Calculated properties

crystal & system & method & remark & net Ru GPC at 200 °C [atoms/nm²] & net Ru GPC at 300 °C [atoms/nm²] & net Ru GPC at 400 °C [atoms/nm²] \\
\hline
thermal ALD of Ru on Ru(0001) from Ru(tmm)(CO)3, then NH3, then H2 & doses: 10 Pa for 2 s then 100 Pa for 10 s then 100 Pa for 10 s, with 5 s purges, tmm: trimethylenemethane & a mean-field microkinetic model on RPBE//rev-vdW-DF2 (worse than guessing on published processes) & this model missed its lab check; the model has no sink for the precursor's carbon, so any that stays limits growth; self-limited growth, with solid C favoured & 0.19 & 0.39 & 0.36 \\